Computed values

* Mn<sub>2</sub>Pd<sub>6</sub>Cu (P4<sub>2</sub>/mnm), (110) face: r2SCAN+rVV10 γ<sub>surf</sub> 2.00 J m⁻²
* chalcopyrite BeSiAs<sub>2</sub>: r2SCANh (remark: without LO-TO splitting) maximum zone-center phonon frequency (no LO-TO splitting) 561 cm^-1
* Sr<sub>2</sub>Y<sub>3</sub>Te<sub>6</sub> (C2/m), (001) face: r2SCAN+rVV10 electron work function 1.67 eV
* Zn<sub>3</sub>MnFe<sub>8</sub>O<sub>16</sub> (R3m): r2SCAN+U density 5.21 g cm⁻³, decomposition energy (negative if stable) 0 meV per atom
* ZnIn<sub>2</sub>SnP<sub>4</sub> (I-4), bands: hse06, direction: fastest, kelvin: 300, field: 100, length: 50: ensemble Monte Carlo (on r2SCAN's valleys corrected by HSE06) peak electron drift velocity 2.02 10⁷ cm/s, E-field to attain 90% of max. electron velocity 7.3 kV/cm, electron velocity roll-off from the peak field E<sub>p</sub> to 2E_p 17 %, electron drift velocity at 100 kV/cm 0.92 10⁷ cm/s, average carrier energy for electrons under a 100 kV/cm applied field 0.628 eV, electron v<sub>avg</sub> from x = 0 to 50 nm under an applied field of 100 kV/cm 4.13 10⁷ cm/s
* Li<sub>2</sub>(OH)I (Pnma), (001) face: r2SCAN+rVV10 γ<sub>surf</sub> 0.31 J m⁻²
* Ba<sub>2</sub>CaBi<sub>2</sub> (Cmc2<sub>1</sub>): r²SCAN density 5.49 g cm⁻³, decomposition energy (negative if stable) -3 meV per atom, cohesive energy E<sub>c</sub> 3.31 eV per atom
* alpha-Bi(SeO<sub>3</sub>)Cl: BSE on r2SCAN linear dichroism at the O 1s absorption edge 4.08 Mb, E<sub>CBM</sub> − E<sub>peak</sub> for the first O K-edge XANES peak (BSE) 1.6 eV
* inverse spinel zinc orthostannate (Imma): DD-r2SCANH with spin-orbit coupling theoretical band gap 3.96 eV
* Zr<sub>2</sub>NbC (C2/m): r²SCAN ΔE<sub>f</sub> -0.36 eV per atom
* LiPrAsH (P4/nmm): r2SCAN with the gap of HSE06, with independent particles extinction coefficient κ of the film at a wavelength of 365 nm 1.80, film n at 365 nm 2.89
* ErNiAl4 (Cmcm): r²SCAN density 5.52 g cm⁻³, decomposition energy (negative if stable) 0 meV per atom, total DOS at the Fermi energy 0.31 per eV per atom
* AgSbTe (Pnma): r2SCAN+rVV10 cell volume per atom 32.6 A^3/atom
* kilchoanite (tricalcium disilicate): r²SCAN ΔE<sub>f</sub> -3.31 eV per atom [lab value: Ca3Si2O7 (P21/c): formation enthalpy -946.7 kcal/mol]
* Hf<sub>3</sub>Ti<sub>2</sub>Al<sub>3</sub> (R-3m), (01-18) face: r²SCAN electron work function 4.30 eV
* Cd<sub>3</sub>BeSe<sub>4</sub> (I-42m), carriers: holes: PBEsol, with HSE06's band energies percentage of hole resistivity due to acoustic phonon scattering (rounded to the nearest 5%) 5 %, HSE06 valence-band density-of-states mass 0.62 m0
* Li<sub>2</sub>NiTi<sub>4</sub>O<sub>4</sub>(PO<sub>4</sub>)<sub>4</sub> (P-1): r2SCAN+U density 3.43 g cm⁻³, decomposition energy (negative if stable) 2 meV per atom
* AgZn<sub>2</sub>AlSe<sub>4</sub> (I-42m): r²SCAN ΔE<sub>f</sub> -0.79 eV per atom
* L12 Ni3Sn (Pm-3m): Meep, on r2SCAN polarization extinction ratio (PER) of the wire grid at 193 nm 19.2 dB, WGP transmittance at 193 nm 29 %
* Cu<sub>6</sub>TaNbTe<sub>8</sub> (P-4m2): r2SCAN+rVV10 density 6.77 g cm⁻³, decomposition energy (negative if stable) 0 meV per atom, cohesive energy E<sub>c</sub> 4.06 eV per atom
* GaPSe<sub>2</sub>S<sub>2</sub> (P2<sub>1</sub>/c): r²SCAN density 3.37 g cm⁻³, decomposition energy (negative if stable) 5 meV per atom, cohesive energy E<sub>c</sub> 3.30 eV per atom
* Hf<sub>2</sub>TiO<sub>6</sub> (Pbcn), gap: G0W0: derived from HSE06, and from the Bethe-Salpeter equation (on r2SCAN's bands, from G0W0's gap), with any spin-orbit correction spin-orbit-corrected transition energy of the lowest dipole-allowed exciton 4.71 eV
* LaCuGe<sub>2</sub> (Cmcm), (001) face: r²SCAN γ<sub>surf</sub> 0.98 J m⁻²
* La<sub>4</sub>O<sub>4</sub>TeS<sub>2</sub> (Amm2): r²SCAN cell volume per atom 21.4 A^3/atom